DFT results

Calculations on La7Mo7O30 (R-3, #148) (temperature: 300 K) with r2SCAN+U yield a frequency below which heat is carried in 100 nm grains (50%) of 53 cm-1 and a frequency below which heat is carried in 100 nm grains (90%) of 214 cm-1.
Calculations on Cu2MgO4 (I4_1/a, #88) (temperature: 600 K) with r2SCAN yield a frequency below which heat is carried in 100 nm grains (50%) of 92 cm-1 and a frequency below which heat is carried in 100 nm grains (90%) of 398 cm-1.
Calculations on half-Heusler NbCoGe (temperature: 300 K) with r2SCAN yield a frequency below which heat is carried in 100 nm grains (50%) of 154 cm-1 and a frequency below which heat is carried in 100 nm grains (90%) of 228 cm-1.
With r2SCAN, we obtain for Al2CrS4 (I-4, #82) (temperature: 300 K) a frequency below which heat is carried in 100 nm grains (50%) of 68 cm-1 and a frequency below which heat is carried in 100 nm grains (90%) of 165 cm-1.
Calculations on ordered Ba0.5Ca0.5As (P-6m2, #187) (temperature: 600 K) with r2SCAN+rVV10 yield a frequency below which heat is carried in 100 nm grains (50%) of 59 cm-1 and a frequency below which heat is carried in 100 nm grains (90%) of 98 cm-1.
With r2SCAN, we obtain for BiMg2O2(PO4) (Pnma, #62) (temperature: 600 K) a frequency below which heat is carried in 100 nm grains (50%) of 77 cm-1 and a frequency below which heat is carried in 100 nm grains (90%) of 447 cm-1.
With r2SCAN, we obtain for Ba3PdSn2O9 (P-3m1, #164) (temperature: 300 K) a frequency below which heat is carried in 100 nm grains (50%) of 101 cm-1 and a frequency below which heat is carried in 100 nm grains (90%) of 473 cm-1.
With r2SCAN, we obtain for barium platinate (P6_3mc, #186) (temperature: 300 K) a frequency below which heat is carried in 100 nm grains (50%) of 158 cm-1 and a frequency below which heat is carried in 100 nm grains (90%) of 307 cm-1.